Compound	Symmetry	Theory	Result
Ti₂WFe₅B₂	P4/mbm, No. 127	r²SCAN	energy of formation -0.24 eV per atom
AgHgSI	Pmma, No. 51	r²SCAN+rVV10	calculated least direct gap slope with log volume -2.62 eV; hydrostatic bulk modulus 27.6 GPa